First-principles data

According to rev-vdW-DF2, an isolated silver atom adsorbed on pristine monoclinic HfO$_2$(-111) (remark: the same calculation in r2SCAN+rVV10 missed its lab check on metal adatoms) has an adsorption energy from the free atom (negative if bound) of -0.690 eV.

According to r2SCAN+rVV10, Co/NiAl(110) (single adatom, bare surface) (remark: this method missed its lab check on metal adatoms) has an adsorption energy from the free atom (negative if bound) of -3.650 eV.

According to r2SCAN+rVV10, a single Au adatom on monolayer 1T-HfSe2 (remark: this method missed its lab check on metal adatoms; may depend on the cell and k-mesh) has an adsorption energy from the free atom (negative if bound) of -1.539 eV.

At the RPBE level, a single Co adatom on Pt(111) with a quarter monolayer of I (remark: the same calculation in r2SCAN+rVV10 missed its lab check on metal adatoms; the adatom is metastable, as it's lower once it enters or rearranges the surface; the added element's arrangement is assumed) shows an adsorption energy from the free atom (negative if bound) of -3.966 eV.